Calculations on the reaction Si-O + NH3 → Si-NH2 + H-O of one molecule with one Si-O bond in amorphous SiO2 of ordinary density, built by bond switching (at one 1.62 Å bond picked as typical, with the attacked Si bonded to 4 O, and the leaving O to 2 Si at an angle of 157° to the bond, with the molecule beside it, before it reacts) with r²SCAN+rVV10 (remark: the glass is a bond-switching model) yield a separation between the Si under attack and the departing O of 1.62 Å, a Si–N distance (attacked atom to the molecule's N) of 3.56 Å, a distance of the transferred hydrogen atom from the molecule's nitrogen atom of 1.02 Å and a distance between the leaving O and the transferred H of 3.31 Å.
Calculations on the surface reaction CH3N(CH)CHCN(CH2)CH3(ads) + O(ads) → CH3N(C)CHCN(CH2)CH3(ads) + OH(ads) on Co(0001) with optB88-vdW//rev-vdW-DF2 (remark: not checked against measurements) yield an energy change of the surface reaction, each species adsorbed on its own of -0.06 eV.
Calculations on Hf0.5Zr0.5O2:Mg,W (3.12 and 3.12 cat%, respectively) in the monoclinic P21/c phase (stress-free, one quasi-random Hf15Zr15MgWO64 cell) with HSE (remark: not checked against measurements) yield a shortest edge length of the pseudo-cubic unit cell of 5.131 Å, an intermediate pseudocubic lattice parameter of 5.171 Å and a long-axis lattice parameter of the pseudocubic cell of 5.309 Å.
Calculations on an O atom (bonded to 2 Ga and 1 Zn; 3.35 Å from the defect) at an O vacancy (charge 0; the missing O was bonded to 1 Ga and 2 Zn; nearest metals Ga at 1.5 Å, Zn at 1.6 Å, Zn at 2.0 Å, Ga at 3.1 Å and Zn at 3.6 Å) in a-GaZnO (Ga:Zn = 1:2) with r²SCAN (remark: not checked against measurements; a learned potential made the glass; with the core hole its sign may differ) yield an initial-state ΔBE(O 1s) vs. the O mean in the defect-free film of 0.24 eV and an initial-state ΔBE(O 1s) vs. the same atom without the defect of 0.02 eV.
Calculations on Ba3Ge5 (space group Cmcm) (r2SCAN structure, axes b < a < c) with r²SCAN + Boltzmann transport with a constant mean free path (remark: not checked against measurements) yield a three-axis average of the transverse orbital MR at a field-mean free path product of 100 T nm of 2.4 %, a three-axis average of the transverse orbital MR at a field-mean free path product of 1000 T nm of 62 %, an orbital magnetoresistance with field parallel to current (average of three axes, B times mean free path = 100 T nm) of 1.2 % and an orbital magnetoresistance with field parallel to current (average of three axes, B times mean free path = 1000 T nm) of 23 %.
With transition-state theory on r²SCAN+rVV10 (no better than guessing on published processes), we obtain for the initial uptake of (1-ethyl-1,4-cyclohexadiene)(ethylbenzene)ruthenium after the inhibitor butanal (100 Pa; a layer with a one-molecule gap in each cell wherever it stays) on clean TiN(100) vs. a-SiO2 with 4.1 OH/nm² (precursor at 10 Pa) (remark: this method missed its lab check on sticking probabilities; first steps on ideal surfaces, not a film's selectivity; one patch of a glass that a learned potential made; the limits are for a further step that takes 1 s or no time; the reference surface relaxed to a lower form; the slab has a lower form; this approach missed its lab check on selectivity; uptake on SiO2 is rough; uptake on TiN(100) is rough) a lower-bound log₁₀ uptake-rate ratio, TiN(100)/SiO2, at 150 °C of -31.0, a lower-bound log₁₀ uptake-rate ratio, TiN(100)/SiO2, at 250 °C of -25.8, a lower-bound log₁₀ uptake-rate ratio, TiN(100)/SiO2, at 350 °C of -21.8, a log10 of the TiN(100)/SiO2 uptake rate ratio, upper limit, at 150 °C of -26.6, a log10 of the TiN(100)/SiO2 uptake rate ratio, upper limit, at 250 °C of -18.6 and a log10 of the TiN(100)/SiO2 uptake rate ratio, upper limit, at 350 °C of -14.2.
Calculations on an Al vacancy in θ-CuAl2 (space group I4/mcm) with RPBE (remark: not checked against measurements) yield a trace of the relaxation volume tensor of -4.1 Å³, a dE_f/dε for biaxial strain in the (001) plane, tension positive of 8 meV/% and a ∂E_form/∂ε for [100] uniaxial loading with free lateral relaxation, tensile strain positive of 2 meV/%.
Calculations on the dissociation of adsorbed CH3C(CH3)NC(CH3)N into adsorbed CH3C(CH2)NC(CH3)N and H on the Al/Ni-terminated NiAl(110) surface with RPBE//rev-vdW-DF2 (remark: not checked against measurements) yield an energy change of the surface reaction, each species adsorbed on its own of 0.03 eV.